Calculated properties

| compound | space group | case | functional | remark | result |
|---|---|---|---|---|---|
| monoclinic hafnium oxide | - | fluorine substitutional on oxygen neighboring a calcium substitutional on hafnium (F(O)–Ca(Hf)), charge -1, on the O site with 3 Hf at 2.04 to 2.14 Å, atom: F with 2 Hf at 2.09 to 2.21 Å, 1 Ca at 2.24 Å and 2 O at 2.47 to 2.62 Å, part of the defect | r²SCAN ΔSCF | such values missed their lab check, which had only other elements | core-level F 1s binding-energy shift (relative to F on O's site at charge +1) -0.81 eV; initial-state part of the F 1s shift (relative to F on O's site at charge +1) -0.91 eV; final-state (screening) part of the F 1s shift (relative to F on O's site at charge +1) 0.10 eV |
| bare monoclinic ZrO2(-111) | - | F atom (bonded to Si, and to Zr of the surface; F-Si 1.67 Å, F-surface Zr 2.35 Å) of intact adsorbed SiF4, coverage 0.75 per nm² | r²SCAN ΔSCF on r²SCAN+rVV10 geometries | not checked against measurements; at best metastable, as a reacted form is lower | core-level F 1s binding-energy shift (relative to F bonded to Si in gaseous SiF4) -2.73 eV; initial-state part of the F 1s shift (relative to F bonded to Si in gaseous SiF4) -0.61 eV; final-state (screening) part of the F 1s shift (relative to F bonded to Si in gaseous SiF4) -2.12 eV |
| wurtzite (B4) ZnO with a bare (10-10) surface | - | F atom (bonded to Mo, and to Zn of the surface; one of 3 alike) of intact adsorbed MoF6, adsorption density 0.75 nm⁻² | PBEsol ΔSCF on r²SCAN+rVV10 geometries | not checked against measurements; at best metastable, as a reacted form is lower; a bond of the surface opens | core-level F 1s binding-energy shift (relative to F bonded to Mo in gaseous MoF6) -3.41 eV |
| clean β-Si3N4(0001) surface | - | F atom (in C4F5; bonded to C; F-C 1.36 Å) of reacted octafluorocyclobutane (split into C4F5 (on N and Si) and 3 × F (on Si)), adsorption density 0.67 nm⁻² | PBEsol ΔSCF on r²SCAN+rVV10 geometries | not checked against measurements; the surface is metastable, as it has a lower form; other products may be lower | core-level F 1s binding-energy shift (relative to F bonded to C in gaseous C4F8) -2.48 eV |
| clean GaN(10-10) | - | F atom (in F3S; bonded to S; F-S 1.56 Å; one of 2 alike) of reacted SF6 (split into F3S (on N), F (on N) and 2 × F (on Ga)), adsorption density 1.01 nm⁻² | r²SCAN ΔSCF on r²SCAN+rVV10 geometries | not checked against measurements; other products may be lower; less sure, as electrons probably drifted into a level that the hole pulls down | core-level F 1s binding-energy shift (relative to F bonded to S in gaseous SF6) -2.69 eV; final-state (screening) part of the F 1s shift (relative to F bonded to S in gaseous SF6) -2.42 eV |
| distorted cubic TaN(100) without adsorbates | - | F atom (bonded to C; one of 6 alike) of intact adsorbed hexafluoroacetylacetone (enol), adsorption density 0.65 nm⁻² | PBEsol ΔSCF on r²SCAN+rVV10 geometries | not checked against measurements; the thin slab distorts; the surface is metastable, as it has a lower form; the slab is probably too thin, so it may be 0.4 eV off | core-level F 1s binding-energy shift (relative to F bonded to C in gaseous Hhfac, a mean over 6 such atoms, after adding the adsorbate-free surface's work function) -2.75 eV |
| clean Rh(111) | - | F atom (bonded to 3 Rh of the surface; one of 2 alike) of reacted ClF3 (split into Cl (on Rh) and 3 × F (on Rh)), adsorption density 1.01 nm⁻² | RPBE ΔSCF on r²SCAN+rVV10 geometries | not checked against measurements; other products may be lower | core-level F 1s binding-energy shift (relative to F bonded to Cl in gaseous ClF3, a mean over 3 such atoms, after adding the adsorbate-free surface's work function) -5.36 eV |
| (2×2)-O_fcc/Ir(111) at θ_O = 0.25 | - | F atom (bonded to Si, and to Ir of the surface) of intact adsorbed SiMe3F, adsorption density 0.98 nm⁻² | PBEsol ΔSCF on r²SCAN+rVV10 geometries | not checked against measurements | core-level F 1s binding-energy shift (relative to F bonded to Si in gaseous SiMe3F, after adding the adsorbate-free surface's work function) -0.71 eV |
| amorphous Al2O3 with 7.2 F per nm² | - | F atom (bonded to 2 Al of the surface; F-surface Al 1.75 to 1.78 Å) of reacted F2 (split into 2 × F (on Al)), coverage 0.90 per nm² | r²SCAN ΔSCF on r²SCAN+rVV10 geometries | not checked against measurements; one small patch, and a learned potential made the glass; the surface is metastable, as it has a lower form; other products may be lower | core-level F 1s binding-energy shift (relative to F bonded to F in gaseous F2) -1.66 eV; initial-state part of the F 1s shift (relative to F bonded to F in gaseous F2) 0.11 eV; final-state (screening) part of the F 1s shift (relative to F bonded to F in gaseous F2) -1.77 eV |
| clean AlN(10-10) | - | F atom (bonded to C; one of 4 alike) of intact adsorbed hexafluoroacetylacetone (enol), adsorption density 1.08 nm⁻² | PBEsol ΔSCF on r²SCAN+rVV10 geometries | not checked against measurements; at best metastable, as a reacted form is lower | core-level F 1s binding-energy shift (relative to F bonded to C in gaseous Hhfac, a weighted mean over 5 such atoms) -0.47 eV |
| clean Cu(111) | - | F atom (bonded to Ga, and to Cu of the surface; one of 2 alike) of intact adsorbed GaF3, adsorption density 1.14 nm⁻² | PBEsol ΔSCF on r²SCAN+rVV10 geometries | not checked against measurements | core-level F 1s binding-energy shift (relative to F bonded to Ga in gaseous GaF3, after adding the adsorbate-free surface's work function) -4.61 eV |
| fluorine-passivated Si(100)-2×1 surface with a single F on every dimer atom | - | F atom (bonded to Si of the surface; one of 3 alike) of reacted NF3 (split into N (on Si) and 3 × F (on Si)), adsorption density 0.85 nm⁻² | HSE06 ΔSCF on r²SCAN+rVV10 geometries | not checked against measurements; other products may be lower | core-level F 1s binding-energy shift (relative to F bonded to N in gaseous NF3) -1.79 eV |
| bare hexagonal La2O3(0001) | - | F atom (in C4F3; bonded to C; F-C 1.33 Å) of reacted hexafluorobutadiene (split into 3 × F (on La) and C4F3 (on La and O)), coverage 0.83 per nm² | r²SCAN ΔSCF on r²SCAN+rVV10 geometries | not checked against measurements; other products may be lower; a little less sure, as it converged slowly | core-level F 1s binding-energy shift (relative to F bonded to C in gaseous C4F6, F-C 1.31 Å) -2.09 eV; final-state (screening) part of the F 1s shift (relative to F bonded to C in gaseous C4F6, F-C 1.31 Å) -1.38 eV |
| clean Pd(111) | - | F atom (bonded to 3 Pd of the surface) of reacted NF3 (split into F2N (on Pd) and F (on Pd)), adsorption density 0.95 nm⁻² | RPBE ΔSCF on r²SCAN+rVV10 geometries | not checked against measurements; other products may be lower | core-level F 1s binding-energy shift (relative to F bonded to N in gaseous NF3, after adding the adsorbate-free surface's work function) -7.46 eV |
| zirconium silicate | I4_1/amd | vacancy on the oxygen sublattice neighboring a fluorine substitutional on oxygen (V(O)–F(O)), charge +1, atom: F with 1 Si at 1.78 Å and 2 Zr at 2.28 to 2.48 Å, part of the defect | PBEsol ΔSCF on r²SCAN geometries | such values missed their lab check, which had only other elements | core-level F 1s binding-energy shift (relative to F on O's site at charge +1) -1.06 eV |
| alpha-quartz germanium dioxide | - | vacancy on the oxygen sublattice neighboring a fluorine substitutional on oxygen (V(O)–F(O)), charge -1, atom: F with 2 Ge at 2.05 to 2.07 Å and 2 O at 2.65 to 2.66 Å, part of the defect | PBEsol ΔSCF on r²SCAN geometries | such values missed their lab check, which had only other elements | core-level F 1s binding-energy shift (relative to F on O's site at charge +1) -4.21 eV |